First-principles data

pair of neutral Na and Mg atoms in vacuum, lowest-lying state found, measured from the free-atom dissociation limit; scalar-relativistic ωB97M-V (remark: not checked against measurements); E$_{int}$ at R = 1.4 Å 8.983 eV; E$_{int}$ at R = 1.5 Å 6.976 eV; E$_{int}$ at R = 1.6 Å 5.518 eV; E$_{int}$ at R = 1.8 Å 3.524 eV; E$_{int}$ at R = 2 Å 2.204 eV; E$_{int}$ at R = 2.2 Å 1.309 eV
pair of neutral K and Cd atoms in vacuum, lowest-lying state found, measured from the free-atom dissociation limit; scalar-relativistic MP2 (remark: not checked against measurements); E$_{int}$ at R = 0.3 Å 6361.5 eV; E$_{int}$ at R = 0.35 Å 4302.9 eV; E$_{int}$ at R = 0.4 Å 3014.9 eV; E$_{int}$ at R = 0.45 Å 2185.1 eV; E$_{int}$ at R = 0.5 Å 1626.4 eV; E$_{int}$ at R = 0.6 Å 955.7 eV
pair of neutral Cl and Cr atoms in vacuum, lowest-lying state found, measured from the free-atom dissociation limit; scalar-relativistic CCSD(T) (remark: not checked against measurements); E$_{int}$ at R = 1.8 Å -1.958 eV
pair of neutral Y and Lu atoms in vacuum, lowest-lying state found, measured from the free-atom dissociation limit; scalar-relativistic PBE0 (remark: not checked against measurements); E$_{int}$ at R = 0.8 Å 565.1 eV; E$_{int}$ at R = 0.9 Å 348.0 eV; E$_{int}$ at R = 1 Å 217.8 eV; E$_{int}$ at R = 1.1 Å 138.7 eV; E$_{int}$ at R = 1.2 Å 90.24 eV; E$_{int}$ at R = 1.3 Å 58.97 eV